{"compound": "film of cubic YPd3(100) on rock-salt NiO(100)", "method": "r²SCAN+rVV10", "minimum distance across the interface d_min [angstrom]": 2.26, "interface dipole Δ [eV]": -0.13}
{"compound": "film of hexagonal Mo2GaC(10-10) on orthorhombic YF3(010)", "method": "r²SCAN+rVV10", "minimum distance across the interface d_min [angstrom]": 2.26, "interface dipole Δ [eV]": 0.76}